{"formula": "MoBr₄* on Si-terminated tetragonal MoSi₂(112) with H* preadsorbed at 7.3 nm⁻²", "case": "lateral cell area: 1.24 nm²", "xc": "rev-vdW-DF2", "remark": "this method missed its lab check on clean surfaces; the surface itself rearranges; the layer rearranges into a higher form than its reference, and a lower one may exist", "E_ads (negative if bound) [eV]": -1.87}
{"formula": "cobalt metal", "sg": "P6₃/mmc, #194", "case": "triangular Co island of 15 atoms on the (0001) surface, enclosed by triangular-microfacet (B) steps, one atom high on bulk lattice sites, without reconstruction, 6×6 slab supercell", "xc": "GGA-PBEsol", "energy lowering due to structural relaxation [eV]": 0.67, "average bond length in the island [Å]": 2.410, "mean height ⟨h⟩ measured from the clean terrace [Å]": 1.88, "average atomic magnetic moment in the island [μB]": 1.78}
{"formula": "gas-phase oxidative addition IrCp + HI → IrHCpI", "xc": "CCSD(T)//ωB97X-D3(BJ)", "remark": "the same calculation in ωB97M-V missed its lab check on transition metals' reaction enthalpies; strong spin-orbit coupling is left out", "ΔH_rxn at 298 K [kJ mol⁻¹]": -399.7}
{"formula": "gas-phase ligand exchange Mo((CH3)3CN)2(N(CH3)2)2 + AlH3 → MoH((CH3)3CN)2(N(CH3)2) + AlH2(N(CH3)2)", "xc": "r²SCAN-D4//ωB97X-D3(BJ) (ωB97X-V for some structures)", "remark": "not checked against measurements", "relative enthalpy ΔH of the singlet TS in step 2 of 2 at 298 K (separated reactants as zero) [kJ mol⁻¹]": -113.6}
{"formula": "polar orthorhombic (Pca21) Hf0.5Zr0.5O2 with Sc on 3.12% of the cation sites and H on 1.56% of the anion sites", "case": "stress-free, one quasi-random Zr16Hf15ScO63H cell, single domain, axis 1 the long one and 3 along the polarization as counted from fluorite", "xc": "r²SCAN+rVV10", "remark": "not checked against measurements", "piezo coefficient d33 [pm/V]": -2.2, "piezo coefficient d31 [pm/V]": -2.3, "piezo coefficient d32 [pm/V]": -2.5, "piezo coefficient d15 [pm/V]": -2.5, "piezo coefficient d24 [pm/V]": 7.1, "effective piezoelectric coefficient d33,f of a clamped film along c [pm/V]": -3.69}
{"formula": "AlCpCl2 adsorbed on Al-terminated Ni2Al3(10-11)", "xc": "optB88-vdW//rev-vdW-DF2", "remark": "the same calculation in rev-vdW-DF2 missed its lab check on binding energies", "adsorption free energy in the harmonic approximation at 200 °C and 10 Pa [eV]": -1.32, "adsorption free energy in the harmonic approximation at 300 °C and 10 Pa [eV]": -1.07, "adsorption free energy in the harmonic approximation at 400 °C and 10 Pa [eV]": -0.82}
{"formula": "amorphous SiO2 with 4.1 F per nm²", "case": "surface O atom (bonded to Si, and to C of the adsorbate; 1.7 Å below the adsorbate-free surface's top heavy atom) beside reacted CF2 (inserted into a surface Si-O bond), coverage 0.69 per nm²", "xc": "r²SCAN ΔSCF on r²SCAN+rVV10 geometries", "remark": "its lab check passed, but had no case like this; one small patch, and a learned potential made the glass; the surface is metastable, as it has a lower form; other products may be lower", "binding energy Eb of the oxygen 1s level with respect to the vacuum level of the surface without adsorbates (calibrated to one measured line) [eV]": 539.33, "ΔBE(O 1s) vs. the substrate peak [eV]": 0.53, "O 1s initial-state shift vs. the substrate line [eV]": 0.38, "ΔBE_final(O 1s) vs. substrate peak [eV]": 0.15}
{"formula": "the aqueous cleavage of the Si-O bond of SiF3-OSi(OH)3 (a cluster model of SiO2) by water (helped by HF)", "case": "3 further explicit waters, etchant at 1 mol/L, associative path", "xc": "ωB97M-V/SMD//B3LYP-D4", "remark": "this method missed its lab check", "Gibbs free energy of association of the separated reactants into the reactant complex at 25 °C [kJ mol⁻¹]": 18.2}
{"formula": "gas-phase reaction MoF₅ + CH₃OH → Mo(CH₃O)F₄ + HF", "xc": "ωB97X-D3(BJ)", "r(Mo–F) of the reacting bond in the first reactant [Å]": 1.81, "Mayer bond order of the reacting Mo-F bond in the first reactant": 0.96, "first reactant's Hirshfeld charge on molybdenum [e]": 1.08, "length of the hydrogen–oxygen bond that reacts in the second reactant [Å]": 0.96, "Mayer bond index for the H-O bond that reacts in the second reactant": 0.98}
{"formula": "the aqueous cleavage of the Si-Si bond of SiH(SiH3)2-SiH3 (a cluster model of silicon) by water", "case": "1 further explicit water, in pure water, direct path with no adduct", "xc": "B3LYP-D4/C-PCM", "remark": "this method missed its lab check; a structure keeps a stray imaginary mode", "free energy difference at 25 °C between the two points that fix the ωB97M-V barrier (upper minus lower) [kJ mol⁻¹]": 174.9}
{"formula": "diamond cubic Si", "sg": "Fd-3m", "case": "Se on Si's site next to interstitial Cl, net spin 0 μB at charge +1 and 1 μB at charge 0", "xc": "r²SCAN", "remark": "it has rearranged away from the named sites; depends on the cell's size; this method missed its lab check", "(+/0) thermodynamic transition level above the valence band edge [eV]": 0.73, "(+/0) thermodynamic transition level below the conduction band edge [eV]": 0.05}
{"formula": "monoclinic HfO2", "sg": "P21/c", "case": "Be on Hf's site, charge -1, spin 1/2, about C1 symmetry, nucleus: Hf with 7 O at 2.03 to 2.20 Å, 2.19 Å from the atom with the most spin", "xc": "HSE", "remark": "this charge is never the stable one; the isotropic part lacks core polarization", "smallest-magnitude principal value of the ¹⁷⁷Hf hyperfine tensor [MHz]": -21.2, "principal component of A(¹⁷⁷Hf) with the second-largest magnitude [MHz]": -22.7, "largest-magnitude principal value of the ¹⁷⁷Hf hyperfine tensor [MHz]": -24.3}
{"formula": "vanadium aluminium carbide", "sg": "P6₃/mmc, #194", "case": "MAX phase, (0001)[2-1-10] shear, other stresses relaxed", "xc": "RPBE", "τ_true(γ = 14.9%) [GPa]": 13.7, "τ_true(γ = 15.8%) [GPa]": 13.2, "τ_true(γ = 17.5%) [GPa]": 11.6}
{"formula": "amorphous Ga-Zn oxide (Ga:Zn = 5:1)", "case": "Ga atom (bonded to 4 O; 3.85 Å from the defect) at an O vacancy holding two H (charge +2; as one H on metal and a hydroxyl; the missing O was bonded to 2 Ga and 1 Zn; nearest metals Ga at 1.8 Å, Ga at 2.1 Å, Zn at 2.5 Å, Ga at 2.9 Å and Ga at 3.1 Å)", "xc": "HSE06 on r²SCAN geometries", "remark": "such values missed their lab check; a learned potential made the glass", "nuclear quadrupole coupling constant C_Q of ⁷¹Ga [MHz]": 33.6}
{"formula": "periclase (magnesium monoxide)", "case": "complex formed by boron replacing magnesium and fluorine replacing oxygen, charge +1, spin 1/2, about Cs symmetry, nucleus: O with 6 Mg at 2.10 to 2.12 Å, 3.0 Å from the atom with the most spin", "xc": "DD-PBE0 on HSE06 geometries", "isotropic ¹⁷O HFCC [MHz]": -5.97, "¹⁷O dipolar hyperfine coupling T (A∥ = a_iso + 2T) [MHz]": -0.38, "CQ(¹⁷O) [MHz]": 0.40, "spin-up minus spin-down electron count in the atom's Voronoi cell [electrons]": 0.002}
{"formula": "amorphous In-Ga-Zn oxide (In:Ga:Zn = 2:1:3)", "case": "O atom (neighbours Zn at 1.94 Å (which has 5 O), Zn at 1.94 Å (4 O), In at 2.15 Å (6 O), In at 2.28 Å (5 O)), defect-free, quenched sample 4", "xc": "r²SCAN", "remark": "not checked against measurements; a learned potential made the glass", "initial-state O 1s core-level shift (CLS) from the mean O binding energy in the defect-free film [eV]": -0.06}
{"formula": "amorphous InGaZnO4", "case": "O atom (bonded to 1 In, 1 Ga and 2 Zn; 3.06 Å from the defect) at an O vacancy with one H 2.7 Å away (charge -1; as H on metal; the missing O was bonded to 1 In and 2 Zn; the metals nearest to the vacant site are Zn at 1.2 Å, Zn at 1.8 Å, In at 2.3 Å, Ga at 2.9 Å and Ga at 2.9 Å)", "xc": "r²SCAN", "remark": "such values missed their lab check; a learned potential made the glass; metals trap two of the electrons, and in HSE06 such forms are almost never as stable as charge +1", "nuclear quadrupole coupling constant C_Q of ¹⁷O [MHz]": 1.52, "EFG asymmetry parameter η": 0.81}
{"formula": "TaN", "sg": "P-6m2", "case": "Li on Ta's site, rich limits set by the pure elements or spontaneous vacancies, ignoring other compounds", "xc": "r²SCAN", "remark": "not checked against measurements; a structure wasn't relaxed in its final electronic state", "heat of solution of bulk lithium at the Ta-rich limit [eV]": 2.24, "heat of solution of bulk lithium at the N-rich limit [eV]": -0.42}
{"formula": "N dangling bond + F, backed by two Si, near the interface of Si₃N₄ on polar Al₀.₂₅Ga₀.₇₅N faces", "case": "a-Si₃N₄/Al₀.₂₅Ga₀.₇₅N(000-1) N-face, interface 2, 4.6 Å into the a-Si₃N₄", "xc": "HSE", "remark": "one site in one model; the site was built around H, so may be tight; a lower structure may be missing; a nearby site is lower; a lower state of another sort isn't counted; not checked against measurements", "F passivation (binding) energy vs. interstitial F at 4.7 Å depth in amorphous Si₃N₄, EF − EV = Eg/2 in Al₀.₂₅Ga₀.₇₅N, positive if bound [eV]": -0.54}
{"formula": "sp²-bonded amorphous BN", "case": "reaction B-N + HBr → B-Br + H-N of one molecule with one B-N bond, in the pre-reaction complex at one representative 1.44 Å B–N bond, attacked B coordinated by 3 N, leaving N by 3 B at 110° and 119° to that bond", "xc": "r²SCAN+rVV10", "remark": "the glass is a bond-switching model", "atoms-in-molecules (AIM) charge on the B undergoing attack [e]": 2.25, "partial charge (Bader) on the leaving N [e]": -2.26, "net atomic charge of the molecule's Br from Bader analysis [e]": -0.14, "QTAIM charge of the transferred H atom [e]": 0.17}
{"formula": "hydroxylated m-ZrO₂(-111) slab with 4.5 bridge-bonded OH per nm² of surface", "case": "C atom (bonded to H, C and 2 Co) of intact adsorbed dicobalt hexacarbonyl tert-butylacetylene, at a coverage of 0.75/nm²", "xc": "r²SCAN+rVV10", "remark": "at best metastable, as a reacted form is lower", "bonded C–H distance [Å]": 1.08, "d(C–C) [Å]": 1.34, "C-Co bond length (min) [Å]": 1.94, "max. C-Co bond distance [Å]": 1.96, "height above the topmost non-hydrogen atom of the adsorbate-free surface [Å]": 1.8}
{"formula": "cobalt monosilicide", "sg": "P2₁3, #198", "case": "diffusion of interstitial hydrogen, tunneling neglected, 1 bar H₂, assuming a dilute solution and no compound formation", "xc": "PBEsol + harmonic transition-state theory on rescaled r²SCAN geometries and vibrations", "remark": "not checked against measurements; one hop wasn't confirmed by a DFT saddle, so a barrier may be higher", "log10 permeability in atoms/(m·s) at 100 °C": -3.0, "log10 permeability in atoms/(m·s) at 400 °C": 7.0, "log10 permeability in atoms/(m·s) at 800 °C": 11.6}
{"formula": "Si(CH₃)₂(OSiH₃)(CH₂CH₂CF₃) + H₂O reaction yielding Si(OH)(CH₃)₂(CH₂CH₂CF₃) + SiH₃(OH) in water", "case": "un-ionized molecules at 1 M in pure water, without explicit solvation", "xc": "ωB97M-V/SMD//B3LYP-D4", "remark": "checked against only a few measurements", "ΔG of reaction (25 °C) [kJ mol⁻¹]": 9.0, "Eel(products) − Eel(reactants) [kJ mol⁻¹]": 23.0}
{"formula": "corundum (aluminum(III) oxide)", "case": "beryllium replacing aluminum, total magnetic moment 2 μB for q = +1 and 1 μB for q = 0", "xc": "HISS", "remark": "such values missed their lab check", "vertical emission energy for recombination of a conduction band electron with the defect in charge state +1 [eV]": 6.48, "E_opt (vertical), hole photoionization to the valence band from charge +1 [eV]": 2.97}